When ordered HgS0.8Se0.2 (#119) is calculated with Stillinger-Weber (force field), the B_0 is 65 GPa.

When BaCaO6Sn2 (#123) is calculated with rigid-ion Morse (force field), the B_0 is 156 GPa.

When Al4As2NP (#8) is calculated with MACE-MPA-0 (machine-learned potential), the B_0 is 89 GPa.

We ran MACE-MPA-0 (machine-learned potential) on CN2Nb2W (#187) and found that its B_0 is 300 GPa.

We ran PBEsol on ordered Ge0.5Sn0.5S2 (#82) and found that its B_0 is 17 GPa.

When Al3AsGa3P5 (#156) is calculated with MACE-MPA-0 (machine-learned potential), the B_0 is 86 GPa.

We ran rVV10 on ReSeTe (#164) and found that its B_0 is 39 GPa.

We ran PET-OMat-S (machine-learned potential) on CoFe2Pt (#139) and found that its B_0 is 150 GPa.